DFT results

Calculations on ZrSeS (Pmn21) with r2SCAN+rVV10 yield an energy above the convex hull of 5 meV/atom, an atomisation energy per atom of 5.60 eV/atom and a mass per unit volume of 4.54 g/cm^3. Calculations on Bi5Fe2O12 (C2/m) with r2SCAN+U shifted to the HSE06 gap yield a theoretical absorption onset relative to the band gap of 0.08 eV, a direct optical absorption onset E_onset at 10 μm⁻¹ of 0.81 eV, an α at 589 nm (direct transitions only) of 9.4 per μm and an ideal solar conversion efficiency of a 0.5 micron thick PV cell without phonon-assisted absorption of 19.4 %. With r2SCAN, we obtain for La6Sn2CN (Fm-3m) a density of states at the Fermi level of 0.56 per eV per atom. Calculations on PtTe5 (Cmmm) with r2SCAN+rVV10 yield an unscreened free-electron (Drude) plasma energy of 5.96 eV, a minimum Drude plasma frequency over polarization directions of 0.90 eV, a lowest-energy plasmon of 6.15 eV, a plasmonic quality factor −ε_1/ε_2 at 633 nm of 0.34, a solar energy absorption of an opaque layer of 28 % and a T_lum (film thickness 10 nm) of 18 %. Calculations on Al2HfRh (Cmcm) with r2SCAN yield an EFG V_zz (Hf) of -20.5 ×10²¹ V/m², an asymmetry parameter of the electric field gradient at Hf of 0.62, a size of the Hf NMR quadrupolar coupling C_Q of 1670 MHz, a maximum hafnium nuclear quadrupole resonance (NQR) frequency of 344 MHz, an EFG V_zz (Rh) of 5.00 ×10²¹ V/m² and an asymmetry parameter of the electric field gradient at Rh of 0.36. Calculations on Hf4LaSe8 (R-3m) with r2SCAN+rVV10 yield a partial DOS of La 5d states at E_F per eV and La atom of 0.34, a partial DOS of La 4f states at E_F per eV and La atom of 0.14, a partial DOS of Hf 5d states at E_F per eV and Hf atom of 0.66 and a partial DOS of Se 4p states at E_F per eV and Se atom of 0.079. Calculations on PSb2Sc5 (Pnma) with r2SCAN yield a partial DOS of Sc 3d states at E_F per eV and Sc atom of 0.92, a partial DOS of Sb 5s states at E_F per eV and Sb atom of 0.004, a partial DOS of Sb 5p states at E_F per eV and Sb atom of 0.053 and a partial DOS of P 3p states at E_F per eV and P atom of 0.049. Calculations on Ag2Cl9K3Sn (P-3m1) with r2SCAN+rVV10 yield a ΔE_f of -1.5 eV/atom. With r2SCAN, we obtain for Ca2CuPd4Sb3 (P-4m2) a density of states at the Fermi level of 0.44 per eV per atom. Calculations on CrNi3Rh12 (P4/mmm) with r2SCAN yield a Cr 3d orbital occupancy per atom of 4.9, an occupied Cr 3d band centre relative to E_F of -2.39 eV, a Ni 3d orbital occupancy per atom of 8.7, an occupied Ni 3d band centre relative to E_F of -2.22 eV, a Rh 4d orbital occupancy per atom of 8.2 and an occupied Rh 4d band centre relative to E_F of -3.06 eV. Calculations on Tl2TiCl4F2 (C2/m) with r2SCAN+rVV10 yield a Tl 6s orbital occupancy per atom of 1.9, a VBM-referenced center of mass of the occupied Tl 6s partial DOS of -2.44 eV, a Tl 6p orbital occupancy per atom of 0.5, a VBM-referenced center of mass of the occupied Tl 6p partial DOS of -2.46 eV, a Ti 3d orbital occupancy per atom of 2.0 and a VBM-referenced center of mass of the occupied Ti 3d partial DOS of -3.33 eV. With r2SCAN+rVV10, we obtain for Ba2Br6LiNa (P21/c) an EFG V_zz (Na) of 0.47 ×10²¹ V/m², an asymmetry parameter of the electric field gradient at Na of 0.62, a size of the Na NMR quadrupolar coupling C_Q of 1.19 MHz, a maximum sodium nuclear quadrupole resonance (NQR) frequency of 0.635 MHz, an EFG V_zz (Li) of -0.062 ×10²¹ V/m² and an asymmetry parameter of the electric field gradient at Li of 0.89. With r2SCAN+rVV10, we obtain for KC6OF5·2H2O (C2/c) a cell volume per atom of 11 A^3/atom. Calculations on GaVO4 (gallium orthovanadate) (I-4) with r2SCAN shifted to the HSE06 gap yield a refractive index extrapolated to infinite wavelength of 1.70, an ε_∞ of 2.90, a refractive index at 589 nm of 1.74, a birefringence in the long-wavelength limit of 0.006, a birefringence at a wavelength of 589 nm of 0.008 and a reciprocal dispersive power of 25. With r2SCAN, we obtain for Nb5Sn3Zn (P63/mcm) a ρλ figure of merit along the worst transport axis of 24.0 ×10⁻¹⁶ Ω m². Calculations on AgSO4 (Pnma) with r2SCAN yield an electron density-of-states effective mass of 2.4 m₀, a 300 K effective density of conduction-band states N_C of 9.4e+19 per cm³, an energy separation to the next conduction band of the same spin of 0.12 eV, an effective mass of a hole (m*_h) of 2.4 m₀, a m_h* (DOS) of 6.3 m₀ and an effective density of states for holes at T = 300 K of 4e+20 per cm³.